Relaxed structures from a DFT study of these cases:
- P on Si's site with added H near the interface of HfO2 on Si(001)
- P on Si's site near the interface of HfO2 on Si(001)

They can include metastable forms and reference structures, such as a clean host or a free molecule. Learned potentials proposed many of the starting structures, and made any amorphous part.

A periodic cell (H5Hf39O90PSi103, charge +2), relaxed in r2SCAN:
238
Lattice="10.8885 0 0 0 10.8885 0 -0.3885 -0.5417 31.6355" pbc="T T T"
O 1.336 9.332 0.157
O 1.208 4.128 0.261
Si 7.639 8.357 0.371
Si 0.168 10.463 0.402
Si 5.354 10.68 0.425
Si 2.425 3.056 0.526
Si -0.003 5.168 0.645
Si 7.452 3.155 0.724
Si 5.837 4.951 0.714
Si 2.395 8.197 0.684
Si 1.251 1.297 1.669
Si 9.329 9.455 1.684
Si 6.539 1.313 1.83
Si 9.314 4.003 1.911
Si 3.986 4.084 1.924
Si 6.704 6.771 1.888
Si 3.931 9.474 1.881
Si 1.149 6.724 1.969
Si 8.018 -0.041 3.1
Si 10.738 2.583 3.135
Si 2.559 -0.004 3.173
Si 5.293 8.1 3.224
Si 10.633 8.13 3.197
Si 5.226 2.634 3.28
Si 2.598 5.42 3.269
Si 8.064 5.448 3.286
Si 9.364 1.282 4.53
Si 1.201 3.994 4.526
Si 1.165 9.502 4.516
Si 6.675 9.494 4.522
Si 3.883 1.291 4.628
Si 6.642 4.042 4.57
Si 3.924 6.782 4.62
Si 9.392 6.779 4.654
Si 5.301 -0.068 5.919
Si 10.706 -0.056 5.918
Si 8.021 2.667 5.903
Si 5.282 5.397 5.95
Si 10.771 5.375 5.929
Si 2.53 8.147 5.917
Si 7.996 8.148 5.942
Si 2.531 2.673 5.952
Si 1.165 1.31 7.291
Si 6.654 1.309 7.283
Si 3.912 4.034 7.306
Si 9.385 4.026 7.274
Si 1.217 6.753 7.306
Si 6.643 6.78 7.292
Si 3.921 9.474 7.279
Si 9.362 9.484 7.312
Si 2.554 -0.048 8.614
Si 5.288 2.667 8.648
Si 8.03 5.414 8.608
Si 8 -0.044 8.673
Si 10.722 2.675 8.669
Si 2.575 5.398 8.685
Si 5.266 8.113 8.661
Si 10.723 8.111 8.657
Si 3.895 1.302 9.991
Si 9.363 1.318 10.037
Si 1.201 4.032 10.044
Si 6.671 4.066 9.962
Si 9.37 6.741 10.02
Si 1.22 9.481 9.99
Si 6.621 9.479 10.031
Si 3.944 6.745 10.056
Si 5.215 -0.052 11.376
Si -0.123 -0.042 11.358
Si 2.56 2.641 11.397
Si 8.023 2.756 11.351
Si 5.348 5.375 11.394
Si 10.737 5.398 11.405
Si 2.564 8.128 11.368
Si 7.968 8.074 11.366
Si 6.588 1.41 12.613
Si 9.369 9.457 12.623
Si 3.956 4.009 12.726
Si 1.253 6.747 12.738
Si 1.197 1.31 12.797
Si 9.383 4.053 12.796
Si 6.658 6.721 12.823
Si 3.891 9.457 12.782
Si 7.995 0.039 13.821
Si 10.705 8.098 14.026
P 5.286 2.675 14.114
Si 2.671 5.397 14.115
Si 5.24 8.074 14.137
Si 2.557 -0.047 14.168
Si -0.123 2.719 14.171
Si 8.027 5.352 14.226
Si 6.705 9.571 15.151
Si 9.252 1.313 15.305
Si 3.993 1.3 15.525
Si 1.316 4.079 15.523
Si 9.483 6.715 15.542
Si 1.138 9.429 15.458
Si 6.584 3.989 15.584
Si 3.952 6.723 15.634
Si 8.111 8.335 16.471
Si 10.328 10.602 16.573
Si 5.58 -0.03 16.737
Si 2.049 7.653 16.678
Si 7.687 2.273 16.78
Si 0.457 5.879 16.779
Si 2.91 2.944 16.859
Si 5.12 5.191 17.097
O 9.182 9.484 17.204
O 6.651 1.092 17.331
O 6.926 7.661 17.312
O 4.01 4.003 17.547
O 4.967 9.908 17.927
O 10.555 0.452 18.023
H 8.346 2.906 17.95
H 2.226 8.044 18.092
O 2.311 2.269 18.209
O 0.373 5.417 18.453
O 5.726 5.727 18.511
H 1.248 5.145 18.834
Hf 5.968 8.005 19.048
Hf 9.212 10.251 19.311
O 7.722 8.974 19.375
Hf 0.956 1.438 19.461
O 1.666 10.331 19.519
O 3.912 7.902 19.567
O 8.564 6.09 19.686
Hf 3.667 10.026 19.689
O 10.541 2.905 19.772
O 8.075 0.926 19.886
O 4.329 1.08 19.903
O 5.979 3.018 20.024
Hf 3.943 3.185 20.201
Hf 10.004 4.864 20.221
O 2.478 4.597 20.339
O 10.126 8.751 20.264
Hf 6.804 4.947 20.439
O 5.504 9.735 20.589
O 6.554 7.106 20.722
O 10.478 0.39 20.77
Hf 6.233 0.904 20.768
O 8.467 3.769 20.816
O 2.079 2 21.039
O 4.807 5.065 21.038
Hf 3.343 6.64 21.137
Hf 8.405 7.879 21.156
Hf 9.198 1.96 21.445
Hf 0.865 9.589 21.455
O 0.462 5.287 21.588
O 1.537 7.664 21.554
O 2.953 10.068 21.61
O 7.683 9.861 21.838
O 7.293 1.899 22.212
O 4 2.916 22.223
Hf 1.714 3.795 22.3
O 9.188 6.281 22.258
O 4.454 7.674 22.317
O -0.202 2.838 22.544
O 6.885 4.951 22.493
O 5.222 0.453 22.626
Hf 3.187 0.839 22.759
O 10.196 8.718 22.81
Hf 5.731 9.116 22.752
O 3.037 5.449 22.911
Hf 0.202 6.779 23.006
O 1.089 -0.224 23.23
Hf 5.012 4.553 23.232
O 7.474 7.941 23.208
O 9.263 0.768 23.364
O 2.054 2.26 23.69
Hf 8.653 9.756 23.713
Hf 7.861 6.001 23.997
Hf 0.224 1.493 24.101
Hf 6.773 1.48 24.135
O 0.887 5.042 24.077
O 1.647 7.741 24.326
O 5.911 3.222 24.398
O 6.728 10.34 24.356
O 3.306 -0.253 24.498
O 5.766 5.993 24.511
O 5.006 8.605 24.742
O 9.922 6.656 24.782
Hf 2.626 6.005 24.968
O 3.671 4.267 25.085
O 8.558 4.414 25.203
Hf 1.657 9.574 25.288
O 0.273 2.87 25.544
O 5.165 1.298 25.628
O 8.888 9.626 25.693
O 0.732 0.403 25.785
O 8.014 1.518 25.755
Hf 10.533 4.81 25.767
O 7.678 7.053 25.809
Hf 4.759 10.254 25.933
Hf 5.709 7.259 26.098
Hf 4.42 3.004 26.385
O 3.688 6.856 26.479
O 1.426 5.697 26.556
Hf 9.424 7.775 26.571
O 0.362 8.705 26.719
O 3.042 9.496 26.802
Hf 7.836 3.289 26.878
O 5.977 4.186 26.885
O 6.243 9.197 27.04
Hf 8.031 -0.14 27.323
O 2.545 2.696 27.329
Hf 0.51 1.832 27.372
O 9.813 3.396 27.361
O 9.905 5.998 27.494
O 9.838 0.505 27.863
O 4.506 0.299 27.966
O 7.118 1.688 28.019
Hf 2.393 6.697 28.139
O 6.157 6.729 28.099
O 8.916 8.902 28.203
O 1.448 0.227 28.551
O 4.767 2.943 28.747
O 7.852 4.317 28.746
O 3.72 5.287 28.658
Hf -0.057 9.727 28.702
Hf 5.887 4.886 28.883
Hf 3.13 9.941 28.863
Hf 10.146 4.643 29.024
O 1.641 8.476 29.011
O 0.573 2.987 29.088
Hf 2.552 3.623 29.147
O 6.945 -0.46 29.19
O 1.245 5.383 29.178
O 4.35 8.386 29.192
Hf 6.347 8.466 29.186
Hf 5.658 1.159 29.287
O 7.482 7.336 30.475
O 10.22 10.238 30.52
O 4.413 -0.082 30.632
O 2.811 2.422 30.73
O 5.368 4.846 30.793
H 7.267 2.273 30.876
O 9.799 5.118 30.911
H 2.662 6.981 31.163
O 6.076 8.987 31.559

A periodic cell (H5Hf39O90PSi103), relaxed in r2SCAN:
238
Lattice="10.8885 0 0 0 10.8885 0 -0.3885 -0.5417 31.6355" pbc="T T T"
O 1.346 9.365 0.146
O 1.209 4.166 0.258
Si 7.646 8.39 0.366
Si 0.168 10.487 0.391
Si 5.367 10.717 0.418
Si 2.416 3.083 0.534
Si -0.008 5.199 0.644
Si 7.458 3.189 0.716
Si 5.839 4.984 0.708
Si 2.404 8.23 0.675
Si 1.244 1.323 1.666
Si 9.335 9.484 1.681
Si 6.548 1.348 1.825
Si 9.316 4.032 1.913
Si 3.988 4.117 1.914
Si 6.708 6.803 1.881
Si 3.94 9.509 1.87
Si 1.153 6.758 1.958
Si 8.025 -0.008 3.096
Si 10.739 2.612 3.136
Si 2.564 0.027 3.164
Si 5.297 8.134 3.217
Si 10.64 8.162 3.19
Si 5.234 2.671 3.269
Si 2.602 5.454 3.26
Si 8.066 5.481 3.281
Si 9.368 1.312 4.531
Si 1.207 4.026 4.519
Si 1.169 9.533 4.508
Si 6.68 9.528 4.516
Si 3.891 1.33 4.614
Si 6.645 4.076 4.564
Si 3.926 6.816 4.614
Si 9.397 6.813 4.643
Si 5.306 -0.027 5.908
Si 10.714 -0.027 5.914
Si 2.542 2.707 5.943
Si 8.022 2.7 5.897
Si 5.286 5.43 5.944
Si 10.776 5.411 5.917
Si 2.532 8.181 5.91
Si 8.004 8.182 5.933
Si 1.18 1.339 7.279
Si 6.659 1.343 7.28
Si 3.919 4.067 7.304
Si 9.392 4.061 7.258
Si 1.219 6.785 7.298
Si 6.648 6.817 7.281
Si 3.919 9.52 7.261
Si 9.368 9.514 7.308
Si 2.561 -0.013 8.617
Si 10.737 2.709 8.642
Si 8.035 5.445 8.592
Si 5.267 8.165 8.632
Si 8.012 -0.011 8.668
Si 5.29 2.696 8.65
Si 2.577 5.434 8.678
Si 10.73 8.143 8.656
Si 6.682 4.101 9.949
Si 3.897 1.332 10.006
Si 9.393 1.355 10.013
Si 1.215 4.045 10.029
Si 3.944 6.811 10.023
Si 9.371 6.767 10.011
Si 1.224 9.513 9.996
Si 6.607 9.526 10.015
Si 8.042 2.769 11.319
Si 5.329 5.431 11.335
Si 7.951 8.111 11.329
Si -0.102 0.008 11.362
Si 5.233 -0.005 11.398
Si 2.571 2.679 11.415
Si -0.138 5.412 11.377
Si 2.584 8.177 11.377
Si 6.574 1.511 12.618
Si 9.338 9.51 12.572
Si 4.014 4.05 12.696
Si 1.267 6.755 12.705
Si 1.243 1.317 12.842
Si 9.4 4.06 12.765
Si 6.637 6.751 12.775
Si 3.891 9.519 12.821
Si 7.95 0.067 13.8
Si 10.649 8.095 13.91
P 5.212 2.679 14.065
Si 2.678 5.388 14.09
Si 8.004 5.366 14.14
Si 5.226 8.08 14.133
Si -0.112 2.729 14.17
Si 2.549 -0.056 14.284
Si 6.64 9.625 15.157
Si 9.244 1.305 15.286
Si 6.536 4.012 15.421
Si 9.456 6.731 15.378
Si 1.067 9.36 15.356
Si 1.36 4.054 15.519
Si 3.914 6.728 15.641
Si 8.109 8.333 16.386
Si 3.237 0.647 16.456
Si 10.337 10.575 16.532
Si 7.571 2.279 16.626
Si 1.952 7.612 16.64
Si 0.338 5.827 16.692
Si 5.447 -0.067 16.798
Si 2.906 2.902 16.982
Si 5.158 5.17 17.04
O 6.517 1.146 17.241
O 9.189 9.447 17.19
O 7.026 7.593 17.305
O 4.117 3.951 17.518
H 8.199 2.877 17.856
O 10.568 0.393 18.014
H 2.116 8.078 18.039
O 5.217 9.775 18.078
O -0.045 5.364 18.198
O 2.331 2.658 18.53
O 5.779 5.697 18.473
H 7.953 1.65 19.029
Hf 5.982 7.95 18.974
Hf 9.281 10.112 19.281
Hf 1.021 1.369 19.408
O 7.717 8.957 19.402
O 3.902 7.86 19.556
Hf 3.641 9.97 19.629
O 1.604 10.258 19.608
O 8.02 0.949 19.706
O 10.548 2.763 19.791
O 4.261 1.043 19.949
Hf 10.114 4.804 19.944
O 8.582 6.104 19.864
O 5.934 2.961 20.038
Hf 3.878 3.184 20.16
O 10.132 8.661 20.279
Hf 6.815 4.918 20.417
O 2.454 4.605 20.524
O 8.483 3.71 20.607
O 6.508 7.096 20.713
O 5.43 9.729 20.658
O 10.395 0.334 20.767
Hf 6.143 0.861 20.817
O 4.802 5.048 21.01
O 2.007 1.939 21.093
Hf 3.321 6.606 21.116
Hf 8.355 7.808 21.155
Hf 9.257 1.995 21.436
O 0.3 5.251 21.545
Hf 0.864 9.562 21.49
O 1.512 7.626 21.583
O 2.947 10.049 21.619
O 7.639 9.966 21.814
O 7.327 1.891 22.156
O 3.966 2.907 22.218
Hf 1.664 3.817 22.307
O 4.422 7.636 22.329
O 9.118 6.348 22.432
O 6.889 4.942 22.468
O 5.207 0.517 22.649
O -0.25 2.842 22.596
Hf 3.151 0.871 22.716
Hf 5.656 9.104 22.735
O 10.166 8.732 22.838
O 3.03 5.444 22.938
Hf 0.145 6.757 22.992
Hf 5 4.537 23.194
O 7.388 7.986 23.184
O 1.069 -0.238 23.263
O 9.233 0.777 23.41
O 2.021 2.259 23.701
Hf 8.602 9.764 23.678
Hf 7.819 6.007 24.01
Hf 0.207 1.479 24.128
Hf 6.793 1.501 24.087
O 0.86 5.043 24.06
O 5.973 3.249 24.346
O 1.63 7.738 24.34
O 6.663 10.364 24.39
O 3.296 -0.235 24.487
O 5.719 5.998 24.5
O 4.949 8.605 24.744
O 9.935 6.66 24.837
Hf 2.615 6.002 24.948
O 3.66 4.246 25.095
O 8.534 4.43 25.209
Hf 1.661 9.582 25.264
O 5.148 1.353 25.603
O 0.25 2.873 25.561
O 8.862 9.637 25.674
O 0.735 0.407 25.813
O 7.997 1.53 25.758
Hf 10.51 4.819 25.774
O 7.644 7.08 25.803
Hf 4.774 10.294 25.887
Hf 5.668 7.273 26.082
Hf 4.372 3 26.416
O 1.405 5.675 26.546
O 3.658 6.847 26.483
Hf 9.407 7.794 26.55
O 0.347 8.719 26.725
O 3.053 9.503 26.786
Hf 7.798 3.299 26.857
O 5.939 4.191 26.881
O 6.227 9.218 27.031
Hf 8.009 -0.123 27.298
Hf 0.479 1.841 27.382
O 2.504 2.707 27.357
O 9.772 3.403 27.365
O 9.88 6.014 27.504
O 4.488 0.343 27.938
O 9.817 0.509 27.862
O 7.1 1.71 28.016
Hf 2.334 6.688 28.116
O 6.123 6.746 28.091
O 8.89 8.915 28.196
O 1.431 0.234 28.559
O 7.821 4.342 28.741
O 3.674 5.304 28.675
Hf -0.072 9.732 28.686
O 4.738 2.967 28.761
Hf 3.126 9.946 28.813
Hf 5.852 4.905 28.871
Hf 10.087 4.653 29.022
O 1.641 8.479 28.995
O 0.527 2.997 29.102
O 6.933 -0.433 29.177
Hf 2.503 3.641 29.164
O 1.197 5.391 29.179
O 4.381 8.451 29.227
Hf 6.367 8.49 29.167
Hf 5.636 1.178 29.276
O 7.495 7.367 30.472
O 10.207 10.243 30.51
O 4.428 -0.028 30.637
O 2.789 2.436 30.734
O 5.367 4.884 30.788
H 7.277 2.309 30.87
O 9.775 5.137 30.916
H 2.667 7.011 31.155
O 6.094 9.026 31.561

A periodic cell (H5Hf39O90PSi103), relaxed in r2SCAN:
238
Lattice="10.8885 0 0 0 10.8885 0 -0.3885 -0.5417 31.6355" pbc="T T T"
O 1.353 9.388 0.144
O 1.21 4.184 0.253
Si 7.654 8.402 0.382
Si 0.167 10.5 0.396
Si 5.377 10.73 0.423
Si 2.405 3.091 0.546
Si 10.873 5.21 0.636
Si 7.459 3.203 0.724
Si 5.839 4.994 0.714
Si 2.406 8.248 0.678
Si 1.235 1.339 1.676
Si 9.338 9.502 1.693
Si 6.549 1.364 1.834
Si 3.984 4.132 1.916
Si 9.316 4.05 1.919
Si 1.145 6.776 1.95
Si 6.704 6.819 1.887
Si 3.942 9.527 1.872
Si 8.028 0.014 3.104
Si 10.737 2.634 3.145
Si 2.566 0.047 3.167
Si 5.298 8.156 3.222
Si 10.644 8.181 3.195
Si 5.235 2.692 3.274
Si 2.598 5.477 3.256
Si 8.066 5.502 3.286
Si 9.367 1.336 4.539
Si 1.207 4.052 4.522
Si 1.172 9.556 4.512
Si 6.68 9.552 4.521
Si 3.89 1.354 4.618
Si 6.644 4.1 4.568
Si 3.923 6.839 4.613
Si 9.396 6.837 4.648
Si 5.308 0.001 5.913
Si 10.718 -0.001 5.917
Si 2.544 2.735 5.947
Si 8.023 2.729 5.903
Si 10.777 5.438 5.921
Si 5.287 5.459 5.944
Si 2.535 8.207 5.913
Si 8.006 8.21 5.937
Si 1.181 1.369 7.282
Si 6.659 1.375 7.286
Si 3.921 4.099 7.305
Si 9.393 4.091 7.262
Si 1.22 6.815 7.302
Si 6.647 6.847 7.283
Si 3.92 9.549 7.264
Si 9.37 9.545 7.311
Si 2.563 0.02 8.62
Si 10.74 2.742 8.645
Si 8.037 5.479 8.594
Si 5.269 8.199 8.635
Si 8.016 0.024 8.671
Si 5.292 2.733 8.654
Si 2.581 5.467 8.68
Si 10.733 8.177 8.659
Si 3.898 1.371 10.005
Si 9.395 1.393 10.018
Si 1.219 4.08 10.03
Si 6.683 4.14 9.955
Si 3.947 6.846 10.026
Si 9.373 6.803 10.01
Si 1.225 9.549 10
Si 6.61 9.564 10.016
Si 8.046 2.81 11.323
Si 5.334 5.475 11.344
Si 7.955 8.151 11.329
Si -0.098 0.049 11.367
Si 5.239 0.04 11.396
Si 2.578 2.72 11.418
Si -0.134 5.45 11.374
Si 2.587 8.214 11.379
Si 6.575 1.557 12.624
Si 9.337 9.552 12.573
Si 4.021 4.09 12.701
Si 1.268 6.791 12.705
Si 1.247 1.362 12.845
Si 9.402 4.108 12.766
Si 6.644 6.801 12.782
Si 3.896 9.567 12.812
Si 7.951 0.111 13.802
Si 10.652 8.136 13.905
P 5.225 2.731 14.076
Si 2.681 5.426 14.093
Si 8.011 5.414 14.146
Si 5.234 8.146 14.13
Si -0.111 2.777 14.168
Si 2.562 -0.01 14.281
Si 6.64 9.689 15.176
Si 9.248 1.35 15.281
Si 1.075 9.404 15.339
Si 6.559 4.057 15.437
Si 9.458 6.785 15.384
Si 1.359 4.09 15.527
Si 3.923 6.79 15.617
Si 8.116 8.395 16.391
Si 10.354 -0.265 16.513
Si 3.251 0.688 16.456
Si 1.966 7.666 16.625
Si 7.614 2.334 16.655
Si 0.353 5.883 16.683
Si 5.464 0 16.837
Si 2.925 2.946 16.977
Si 5.16 5.256 17.023
O 9.187 9.522 17.178
O 6.508 1.243 17.286
O 7.054 7.677 17.346
O 4.099 4.045 17.446
H 8.254 2.957 17.852
O 10.61 0.446 17.987
H 2.129 8.136 18.021
O 5.244 9.827 18.118
O -0.007 5.428 18.201
O 5.751 5.817 18.463
O 2.421 2.648 18.551
H 6.32 2.651 18.957
Hf 5.978 7.986 19.006
Hf 9.261 10.225 19.253
Hf 1.033 1.384 19.392
O 7.705 9.024 19.461
O 5.935 3.227 19.63
O 3.865 7.845 19.562
Hf 3.645 9.973 19.64
O 1.631 10.274 19.589
O 8.063 0.874 19.823
O 10.584 2.814 19.773
O 8.615 6.187 19.846
Hf 10.121 4.838 19.915
O 4.489 0.999 19.983
Hf 3.881 3.134 20.211
O 10.123 8.735 20.261
Hf 6.849 5.053 20.409
O 2.456 4.543 20.535
O 8.461 3.772 20.555
O 5.378 9.533 20.708
O 10.466 0.383 20.751
O 6.534 7.122 20.755
Hf 6.329 0.477 20.858
O 4.816 4.983 20.999
O 2.11 1.926 21.059
Hf 3.285 6.554 21.1
Hf 8.418 7.857 21.168
Hf 9.169 2.006 21.313
O 0.299 5.255 21.527
Hf 0.845 9.565 21.462
O 1.499 7.617 21.578
O 2.936 10.056 21.616
O 7.529 9.906 21.908
O 7.236 1.876 22.081
O 4.114 2.806 22.23
Hf 1.599 3.78 22.293
O 9.106 6.325 22.422
O 4.383 7.516 22.361
O 10.606 2.792 22.546
O 6.886 4.952 22.454
O 5.241 0.347 22.706
Hf 3.211 0.835 22.731
O 10.091 8.701 22.789
Hf 5.618 8.964 22.814
O 3.018 5.354 22.927
Hf 0.129 6.744 22.995
Hf 5.024 4.488 23.203
O 1.018 -0.307 23.27
O 7.393 7.952 23.257
O 9.147 0.748 23.384
O 2.003 2.216 23.648
Hf 8.571 9.729 23.751
Hf 6.777 1.46 24.044
O 0.837 5.008 24.038
Hf 7.816 5.983 24.017
Hf 0.168 1.433 24.069
O 6.093 3.252 24.342
O 1.616 7.693 24.339
O 3.27 -0.275 24.496
O 5.713 5.972 24.512
O 6.667 10.329 24.522
O 9.923 6.637 24.836
O 4.914 8.559 24.767
Hf 2.613 5.947 24.93
O 3.675 4.188 25.092
O 8.536 4.408 25.195
Hf 1.643 9.545 25.27
O 5.089 1.362 25.538
O 0.228 2.823 25.518
O 7.984 1.494 25.742
O 8.903 9.595 25.703
O 0.696 0.367 25.787
Hf 10.499 4.768 25.758
O 7.635 7.034 25.839
Hf 4.786 10.285 25.88
Hf 5.655 7.228 26.116
Hf 4.328 2.955 26.456
O 1.397 5.613 26.521
O 3.638 6.793 26.479
Hf 9.404 7.738 26.578
O 0.352 8.658 26.744
Hf 7.76 3.267 26.804
O 3.057 9.462 26.78
O 5.9 4.163 26.881
O 6.211 9.176 27.043
Hf 7.991 -0.146 27.284
O 9.742 3.351 27.332
Hf 0.445 1.799 27.352
O 2.46 2.677 27.361
O 9.876 5.957 27.498
O 4.478 0.336 27.908
O 9.796 0.468 27.861
O 7.071 1.687 27.985
Hf 2.289 6.638 28.098
O 6.097 6.716 28.119
O 8.878 8.872 28.21
O 1.415 0.198 28.536
O 7.801 4.306 28.719
O 3.634 5.27 28.68
Hf -0.085 9.701 28.697
O 4.708 2.94 28.767
Hf 3.115 9.909 28.785
Hf 5.829 4.868 28.871
Hf 10.034 4.591 29.012
O 1.641 8.443 28.996
O 0.479 2.949 29.093
O 6.932 -0.445 29.166
Hf 2.448 3.611 29.173
O 1.155 5.348 29.164
Hf 6.379 8.475 29.18
Hf 5.623 1.155 29.266
O 4.401 8.469 29.261
O 7.51 7.371 30.493
O 10.2 10.242 30.513
O 4.444 -0.01 30.644
O 2.763 2.419 30.741
O 5.368 4.878 30.789
H 7.274 2.322 30.877
O 9.755 5.116 30.903
H 2.669 7.024 31.159
O 6.107 9.041 31.572

A periodic cell (H5Hf39O90PSi103, charge +2), relaxed in HSE06:
238
Lattice="10.8885 0 0 0 10.8885 0 -0.3885 -0.5417 31.6355" pbc="T T T"
O 1.324 9.34 0.182
O 1.189 4.121 0.288
Si 7.628 8.364 0.395
Si 0.162 10.476 0.419
Si 5.343 10.675 0.444
Si 2.415 3.064 0.547
Si 5.826 4.959 0.732
Si -0.009 5.172 0.662
Si 2.378 8.208 0.716
Si 7.434 3.165 0.757
Si 1.24 1.307 1.688
Si 9.316 9.47 1.696
Si 6.52 1.317 1.847
Si 9.301 4.016 1.925
Si 3.972 4.097 1.939
Si 6.688 6.78 1.905
Si 3.914 9.485 1.905
Si 1.131 6.731 1.99
Si 8.004 -0.031 3.112
Si 10.723 2.594 3.145
Si 2.542 0.009 3.189
Si 5.277 8.109 3.238
Si 10.613 8.14 3.207
Si 5.207 2.642 3.289
Si 2.584 5.431 3.284
Si 8.047 5.458 3.296
Si 9.347 1.296 4.536
Si 1.184 4.004 4.532
Si 1.145 9.511 4.522
Si 6.658 9.505 4.529
Si 3.864 1.305 4.639
Si 6.624 4.051 4.571
Si 3.906 6.794 4.631
Si 9.371 6.793 4.661
Si 5.283 -0.056 5.921
Si 10.686 -0.046 5.919
Si 8.001 2.68 5.903
Si 10.752 5.388 5.928
Si 2.509 8.159 5.92
Si 7.976 8.161 5.945
Si 2.511 2.685 5.956
Si 5.265 5.405 5.951
Si 1.144 1.323 7.288
Si 6.633 1.323 7.279
Si 3.893 4.045 7.304
Si 9.364 4.041 7.268
Si 1.195 6.765 7.303
Si 6.622 6.792 7.29
Si 3.9 9.487 7.275
Si 9.341 9.497 7.31
Si 2.533 -0.034 8.606
Si 5.267 2.679 8.642
Si 8.009 5.426 8.6
Si 10.7 8.123 8.65
Si 7.977 -0.03 8.664
Si 10.699 2.69 8.658
Si 2.552 5.409 8.675
Si 5.243 8.126 8.652
Si 6.647 4.082 9.95
Si 3.873 1.314 9.981
Si 9.338 1.336 10.019
Si 1.179 4.043 10.03
Si 3.918 6.759 10.039
Si 9.345 6.754 10.01
Si 1.196 9.496 9.975
Si 6.595 9.495 10.017
Si 10.738 -0.024 11.332
Si 8.001 2.772 11.332
Si 2.54 8.141 11.346
Si 7.938 8.09 11.346
Si 5.19 -0.04 11.365
Si 2.536 2.65 11.38
Si 5.317 5.391 11.371
Si 10.716 5.412 11.387
Si 6.563 1.429 12.593
Si 9.34 9.48 12.591
Si 3.927 4.026 12.703
Si 1.229 6.766 12.713
Si 1.17 1.318 12.773
Si 9.362 4.065 12.772
Si 6.621 6.741 12.795
Si 3.864 9.464 12.765
Si 7.966 0.052 13.797
Si 10.674 8.124 13.983
Si 2.523 -0.048 14.142
Si -0.139 2.732 14.143
P 5.263 2.697 14.08
Si 2.637 5.413 14.088
Si 5.202 8.08 14.127
Si 8.001 5.381 14.173
Si 6.672 9.587 15.129
Si 9.238 1.322 15.271
Si 1.109 9.42 15.438
Si 3.965 1.314 15.469
Si 6.569 4.023 15.533
Si 1.276 4.114 15.49
Si 9.457 6.74 15.474
Si 3.904 6.726 15.623
Si 8.091 8.349 16.432
Si 10.3 10.602 16.548
Si 5.558 0.013 16.698
Si 7.669 2.305 16.717
Si 1.975 7.617 16.665
Si 2.887 2.962 16.784
Si 0.344 5.851 16.796
Si 5.107 5.197 17.071
O 9.151 9.497 17.189
O 6.623 1.141 17.276
O 6.92 7.694 17.31
O 4.039 3.96 17.465
H 8.32 2.93 17.894
O 4.958 9.985 17.926
O 10.537 0.444 18.004
O 2.265 2.276 18.118
H 2.206 8.052 18.059
O 0.112 5.385 18.341
O 5.715 5.721 18.495
Hf 5.977 8.043 19.038
H 1.921 4.991 19.329
Hf 9.206 10.259 19.304
Hf 0.95 1.465 19.402
O 7.729 8.972 19.395
O 1.68 10.391 19.519
O 3.926 7.995 19.573
O 10.463 2.854 19.743
Hf 3.681 10.095 19.673
O 8.546 6.139 19.783
O 8.059 0.915 19.903
O 4.287 1.159 19.95
O 2.718 4.954 19.872
O 5.947 3.034 20.075
Hf 10.071 4.871 20.064
Hf 3.938 3.248 20.197
O 10.126 8.773 20.266
Hf 6.816 4.984 20.453
O 5.506 9.818 20.597
O 8.472 3.798 20.73
O 6.517 7.137 20.728
O 10.495 0.411 20.766
Hf 6.223 0.97 20.781
O 2.023 2.337 20.891
O 4.786 5.078 21.087
Hf 3.376 6.743 21.138
Hf 8.422 7.844 21.149
Hf 9.208 2.014 21.396
O 0.565 5.198 21.477
O 1.541 7.68 21.537
Hf 0.84 9.608 21.454
O 2.918 10.144 21.604
O 7.692 9.822 21.861
O 7.319 1.928 22.218
O 3.901 2.975 22.243
O 9.248 6.264 22.299
O 4.455 7.754 22.343
Hf 1.696 3.75 22.484
O 6.901 4.957 22.498
O -0.214 2.808 22.6
O 5.242 0.495 22.651
Hf 3.218 0.798 22.832
O 10.217 8.684 22.797
Hf 5.789 9.142 22.751
O 3.007 5.485 22.879
Hf 0.234 6.738 22.963
Hf 5.012 4.572 23.231
O 7.499 7.909 23.215
O 1.072 -0.267 23.272
O 9.237 0.732 23.383
O 2.02 2.171 23.722
Hf 8.674 9.712 23.714
Hf 7.9 5.983 24.008
Hf 0.162 1.428 24.135
Hf 6.813 1.47 24.141
O 0.89 5.016 24.08
O 1.648 7.726 24.32
O 6.756 10.337 24.346
O 5.859 3.182 24.372
O 3.339 -0.283 24.51
O 5.79 5.974 24.524
O 9.96 6.629 24.792
O 5.059 8.6 24.767
O 3.656 4.265 25.039
Hf 2.637 6.025 24.974
O 8.574 4.394 25.235
Hf 1.665 9.551 25.302
O 0.267 2.843 25.549
O 5.198 1.273 25.655
O 8.904 9.604 25.7
O 0.757 0.386 25.806
O 8.031 1.509 25.777
Hf 10.543 4.794 25.791
O 7.713 7.036 25.814
Hf 4.791 10.23 25.964
Hf 5.747 7.243 26.106
Hf 4.448 3.006 26.338
O 3.714 6.849 26.472
O 1.454 5.7 26.555
Hf 9.46 7.76 26.572
O 0.386 8.697 26.716
O 3.06 9.491 26.806
Hf 7.871 3.266 26.925
O 6.001 4.144 26.892
O 6.268 9.171 27.061
Hf 8.067 -0.166 27.348
O 2.589 2.685 27.318
Hf 0.548 1.821 27.382
O 9.853 3.397 27.386
O 9.939 5.985 27.508
O 9.871 0.496 27.872
O 4.543 0.256 27.988
O 7.164 1.655 28.055
O 6.178 6.705 28.111
Hf 2.443 6.691 28.15
O 8.967 8.896 28.203
O 1.476 0.216 28.563
O 3.76 5.26 28.638
Hf -0.035 9.722 28.726
O 4.799 2.911 28.778
O 7.867 4.294 28.76
Hf 5.904 4.856 28.902
Hf 3.145 9.928 28.873
Hf 10.211 4.641 29.043
O 1.652 8.464 29.01
O 0.626 2.982 29.084
Hf 2.605 3.601 29.148
O 6.966 -0.499 29.203
O 1.3 5.371 29.183
O 4.33 8.335 29.176
Hf 6.331 8.441 29.204
Hf 5.693 1.129 29.303
O 7.472 7.344 30.501
O 10.237 10.249 30.532
O 4.418 -0.109 30.633
O 2.809 2.433 30.759
O 5.373 4.838 30.805
H 7.25 2.28 30.91
O 9.825 5.122 30.913
H 2.646 6.994 31.197
O 6.056 8.978 31.58
